Simulation summary

Au2Pd2Nb (C2/m) by DFT-r2SCAN => elastic constant C11 296 GPa, elastic constant C12 174 GPa, elastic constant C13 130 GPa, elastic constant C22 265 GPa, elastic constant C23 165 GPa, elastic constant C33 270 GPa
In9YCa2 (P4/mmm) by DFT-r2SCAN (remark: metallic, and in good metals electrons carry most of the heat) => K/μ 1.80, compressional wave velocity 3.54 km s⁻¹, transverse sound velocity 2.00 km s⁻¹, average sound velocity 2.22 km s⁻¹, Debye temperature (ΘD) 226 K, minimal lattice thermal conductivity (k_min) 0.49 W/(m K)
Ga3RuTb (Pm-3m) by DFT-r2SCAN => avg. Bader vol. (Tb) 16.2 Å^3, avg. Bader vol. (Ru) 19.7 Å^3, avg. Bader vol. (Ga) 17.0 Å^3
TaMnZn2O6 (P1) by r2SCAN+U shifted to the HSE06 gap => real part of the refractive index at 589 nm with the electric field 62° off the a axis 2.11, refractive index (589 nm, 9° from c) 2.27, real part of the refractive index at 589 nm with the electric field 29° off the a axis 2.29
ZnRh2Ni (P4/mmm) by DFT-r2SCAN => unscreened free-carrier plasma energy ħω_p 4.89 eV, smallest principal Drude plasma energy ħω_p 4.47 eV, Q_LSP (−ε′/ε″) at 633 nm 0.65, solar absorptance αs (opaque) 30 %, visible light transmittance of a 10 nm film 22 %, hyperbolic window width 0.00 eV
wurtzite AlSb (P63mc) by r2SCAN+rVV10 => electron effective mass 0.30 m_e [lab value: AlSb (F-43m): electron mass = 0.39 m_e (300 K)]
Pt2RhB (Cm) by DFT-r2SCAN => N_4d(EF) of Rh in states/(eV·Rh atom) 1.00, N_5d(EF) of Pt in states/(eV·Pt atom) 0.57, N_2p(EF) of B in states/(eV·B atom) 0.099
IrNi3Co3 (P63/m) by DFT-r2SCAN => absolute local spin moment on Co including SOC 2.04 μB, absolute local spin moment on Ni including SOC 0.84 μB, absolute local spin moment on Ir including SOC 0.73 μB, total spin moment (SOC included) 8.76 μB per formula unit
RaRh4O8 (R-3m) by DFT-r2SCAN => average QTAIM charge of Ra 1.73 e, average QTAIM charge of Rh 1.47 e, average QTAIM charge of O -0.95 e
SnSr2S3 (C2/c) by r2SCAN+rVV10 shifted to the HSE06 gap => computed onset energy in excess of the band gap Eg 0.08 eV, lowest photon energy with direct absorption coefficient α_dir ≥ 10 μm⁻¹ 2.75 eV, linear absorption coefficient (direct transitions, 589 nm) 0.00 per μm, ideal solar conversion efficiency of a 0.5 micron thick PV cell without phonon-assisted absorption 9.6 %
BiCaO3 (Pnma) by DFT-r2SCAN => hyperbolic window width 0.82 eV, absorptive part ε2 of the interband dielectric function averaged from 800 to 2500 nm 5.3
In5PtLa (P4/mmm) by DFT-r2SCAN => volume-specific absorption cross-section σ_abs/V of a small sphere in H₂O (400–700 nm) 15 μm²/μm³, volume-specific absorption cross-section σ_abs/V of a small sphere in H₂O (700–1350 nm) 4.8 μm²/μm³
ZrK2S3 (Cmcm) by r2SCAN+rVV10 => valence-band separation Ev1 − Ev2 0.22 eV
Sr3Ta2VO9 (P-3m1) by r2SCAN + SOC => anisotropy constant K 0.039 MJ/m³, magnetocrystalline anisotropy energy 0.047 meV per magnetic atom
Ba3Au2Si4 (C2/m) by DFT-r2SCAN => average QTAIM charge of Ba 1.28 e, average QTAIM charge of Au -1.18 e, average QTAIM charge of Si -0.37 e
MgZr2Nb (C2/m) by DFT-r2SCAN => Zr–Nb nearest-neighbor distance 2.93 Å, Mg–Mg nearest-neighbor distance 3.03 Å
C12H22CoN4O6 (P-1) by r2SCAN+rVV10 => net magnetic moment μ 0.1 μ_B/atom
Heusler ScPd2Sn (Fm-3m) by DFT-r2SCAN => λ at the reflectance dip 470 nm, R_min at the reflectivity dip 32 %
In2Au4MgLa (R-3m) by DFT-r2SCAN => elastic constant C11 143 GPa, elastic constant C12 73.8 GPa, elastic constant C13 65.6 GPa, elastic constant C33 87.0 GPa, elastic constant C44 27.1 GPa, elastic constant C14 -14.6 GPa
Pt8Ba2As (Amm2) by DFT-r2SCAN => R(450 nm) 53 %, R(550 nm) 57 %, R(633 nm) 59 %, R(650 nm) 59 %
ZrScCuSe4 (Imma) by DFT-r2SCAN => electron occupation of the 3d subshell per copper atom 9.7, DOS-weighted average of E − EF over occupied Cu 3d states -1.80 eV, electron occupation of the 3d subshell per scandium atom 1.6, electron occupation of the 4d subshell per zirconium atom 2.6, electron occupation of the 4p subshell per selenium atom 4.7, DOS-weighted average of E − EF over occupied Se 4p states -3.15 eV
CuPd3S (P21) by DFT-r2SCAN => average QTAIM charge of Pd 0.02 e, average QTAIM charge of Cu 0.33 e, average QTAIM charge of S -0.38 e
Ru6WV5 (P2/m) by DFT-r2SCAN => ΔEf -0.2 eV atom⁻¹
HfBa2O4 (I4/mmm) by DFT-r2SCAN => in-plane (ab) electron effective mass 0.49 m_e, effective mass of electrons along the crystallographic c axis 0.78 m_e